DFT results

Formula; System; Method; Remark; HOMO offset relative to the polar orthorhombic Pca2_1 phase, with levels aligned at the anions [eV]; Conduction band edge relative to that of the polar Pca21 phase, with levels aligned at the anions [eV]
antipolar orthorhombic ZrO2 (Pbca) with 6.25 cat.% Y, 6.25 cat.% Sc and charge-compensating oxygen vacancies (3.12% of O sites); unstressed, disorder represented by a single Zr28Y2Sc2O62 quasirandom cell; HSE06 on r²SCAN+rVV10 geometries; "not checked against measurements; a more distorted form of the stress-free polar phase is lower"; -0.10; -0.06